- a free-standing (-111) film of 5 cation layers cut from monoclinic (P21/c) ZrO2, with 1 HF taken up on each face per 44 Å² cell: r2SCAN+rVV10 (remark: not checked against measurements) surface energy per unit area (mean of both faces, relative to the crystal and free HF at 0 K) 0.6 J/m², excess energy over the bulk monoclinic (P21/c) polymorph and free HF molecules at 0 K 165.8 meV per cation, ΔE_ads per HF vs. the bare slab (exothermic if negative) -2.116 eV
- freestanding Hf₀.₅Zr₀.₅O₂ membrane with (101) faces and 4 cation layers, derived from the tetragonal P42/nmc polymorph, bare slab with cations ordered in alternating Hf and Zr planes, Miller indices for a 3.6 × 3.6 × 5.2 Å cell: r2SCAN+rVV10 (remark: not checked against measurements) surface energy per unit area (mean of both faces) 1.5 J/m², ΔE vs. bulk monoclinic (P21/c) 623.7 meV per cation, E(parent bulk) − E(monoclinic P21/c bulk) 94.9 meV per cation, vacuum-level difference ΔE_vac between the two sides (absolute value) 0.03 eV
- a free-standing (112) film of 8 cation layers cut from tetragonal (P42/nmc) HfO2, indexed on a 3.6 × 3.6 × 5.2 Å cell, at -3% biaxial strain, bare: r2SCAN+rVV10 (remark: not checked against measurements; it may have no barrier to the lower form; only metastable) surface energy per unit area (mean of both faces, relative to the equally strained crystal) 2.0 J/m², excess energy over the strain-free bulk monoclinic polymorph (P21/c) 715.0 meV per cation, E_rel with respect to the lowest minimum located for this film 33 meV per cation, vacuum-level difference ΔE_vac between the two sides (absolute value) 0.00 eV